Simulation summary

r²SCAN+D4 run on W2Si3As3S4 (P-6) finished: calculated minimum vertical gap between the valence and conduction bands = 1.30 eV
HSE06 run on Sb2TeO8 (P21/c) finished: calculated minimum vertical gap between the valence and conduction bands = 2.45 eV, calculated band gap including spin-orbit coupling = 2.44 eV, density ρ = 6.58 g/cm3, E_hull (compound itself excluded from the hull) = 5 meV per atom
HSE06+D3 run on SrBi2Te4 (R-3m) finished: calculated minimum vertical gap between the valence and conduction bands = 1.24 eV, density ρ = 7.10 g/cm3, E_hull (compound itself excluded from the hull) = 56 meV per atom
HSE06 run on MgSnAsP (I212121) finished: calculated minimum vertical gap between the valence and conduction bands = 1.66 eV
r²SCAN+U run on Nd2WO6 (neodymium tungsten oxide) (P212121) (remark: 4f levels left out) finished: calculated minimum vertical gap between the valence and conduction bands = 3.87 eV
HSE06 run on Li2BeSiO4 (P21/c) finished: calculated minimum vertical gap between the valence and conduction bands = 7.74 eV
r²SCANh run on LiTaSF4 (Imm2) finished: calculated minimum vertical gap between the valence and conduction bands = 4.76 eV, density ρ = 4.33 g/cm3
HSE06 run on BaBi2O6 (barium bismuth oxide) (P-31m) finished: calculated minimum vertical gap between the valence and conduction bands = 2.85 eV [observed: optical gap = 1.93 eV (diffuse reflectance)]